As atom occupying the N lattice site of a freestanding h-BN single layer was studied in rev-vdW-DF2 (remark: depends on the cell's size; a lower bound, as the guest's own compounds aren't counted; not checked against measurements), where its formation energy when neutral (B-rich, with As from solid As) equals 2.31 eV and its formation energy when neutral (N-rich, with As from solid As) equals 4.86 eV. Within RPBE + dilute-defect thermodynamics with r²SCAN vibrations, Si on the Hf site in HfSi2 (Cmcm, orthorhombic) (remark: not checked against measurements) is found to have a log10 of the equilibrium concentration per lattice site at 400 °C (stoichiometric crystal) of -10.0, a log10 of the equilibrium concentration per lattice site at 400 °C (0.2 at.% excess Hf) of -17.5 and a log10 of the equilibrium concentration per lattice site at 400 °C (0.2 at.% excess Si) of -6.2. Within scalar-relativistic CCSD(T), a two-atom system of uncharged Ca and Rh in free space (collision treated classically, repulsive wall only, lowest state found, as a function of relative translational energy) (remark: not checked against measurements; less sure, as one determinant describes the pair poorly) is found to have a momentum-transfer cross section (at 100 eV) of 3.77 Å², a momentum-transfer cross section (at 300 eV) of 2.40 Å², a momentum-transfer cross section (at 1000 eV) of 1.33 Å² and a momentum-transfer cross section (at 3000 eV) of 0.665 Å². Within r²SCAN on r²SCAN+rVV10 geometries, a surface Ti atom (bonded to 4 O, and to F of the adsorbate; 0.8 Å below the adsorbate-free surface's top heavy atom) beside reacted MoF6 (split into F5Mo (on O and Ti) and F (on Ti)) on bare anatase TiO2(101) (coverage 0.86 per nm²) (remark: other products may be lower; less sure, as electrons probably drifted into a level that the hole pulls down) is found to have a Bader charge of Ti (with the core hole, counting its charge) of 2.13 e. An In atom (with a share of the trapped electrons; neighbours O at 2.15, 2.22, 2.23 and 2.23 Å; nearest metal Ga at 2.71 Å; 5.23 Å from the defect) at an O vacancy holding one H (charge -1; as H on metal; the missing O was bonded to 2 Ga and 1 Zn; nearest metals Zn at 1.7 Å, Ga at 1.7 Å, Ga at 2.9 Å, Ga at 3.5 Å and In at 3.8 Å) in InGaZnO4 in a low-density amorphous state at 4.75 g/cm³ was studied in r²SCAN ΔSCF (remark: not checked against measurements; a learned potential made the glass; metals trap two of the electrons, and in HSE06 such forms are almost never as stable as charge +1; without the cell's charged background, about 0.2 eV higher per unit of positive charge), where its core-level In 3d binding-energy shift (relative to its element's mean in the defect-free film) equals -0.56 eV. wurtzite AlN doped with 8.33% B on the cation sites ((0001) film, biaxial strain ε = -2%, one quasi-random cation arrangement in an Al44B4N48 cell) was studied in LDA (remark: the same calculation in HSE06 missed its lab check), where its computed band gap (counting any defect levels) equals 4.71 eV. An O atom (in C2H6AlO; bonded to H and Al; accepting an H bond from O) of the adsorbed product of the step O-AlEt2* + H2O → O-AlEt(OH)* + C2H6 (earlier: AlEt3 monomer binds at O-H and loses Et as C2H6) on hydroxylated α-cristobalite SiO2(101) (single silanols, 4.9 OH/nm²) (adsorbate coverage of 0.61 per nm²) was studied in r²SCAN ΔSCF on r²SCAN+rVV10 geometries (remark: not checked against measurements; the product may have lower forms), where its core-level O 1s binding-energy shift (relative to O bonded to 2 H in gaseous H2O) equals -2.22 eV, its initial-state part of the O 1s shift (relative to O bonded to 2 H in gaseous H2O) equals -0.22 eV and its final-state (screening) part of the O 1s shift (relative to O bonded to 2 H in gaseous H2O) equals -2.00 eV. Within RPBE-D3//r²SCAN+rVV10, HCl adsorbed on β-Si3N4(0001) with 6.0 F and 6.0 NH per nm² (coverage 0.67 per nm², intact) (remark: not checked against measurements) is found to have an adsorption energy (negative if bound) of -0.23 eV.